Crystal  System  Functional  Result
h-BN  tungsten substituting for boron  DD-RSH-CAM  nearest-neighbour W–N distance, charge state +3 1.79 angstrom; distance of the W atom from the lattice site, charge +3 0.96 angstrom; nearest-neighbour W–N distance, charge state +2 1.84 angstrom; distance of the W atom from the lattice site, charge +2 1.05 angstrom; nearest-neighbour W–N distance, charge state +1 1.89 angstrom; distance of the W atom from the lattice site, charge +1 1.15 angstrom
wurtzite InN  tungsten substituting for indium  HSE06  nearest-neighbour W–N distance, charge state +3 1.87 angstrom; distance of the W atom from the lattice site, charge +3 0.01 angstrom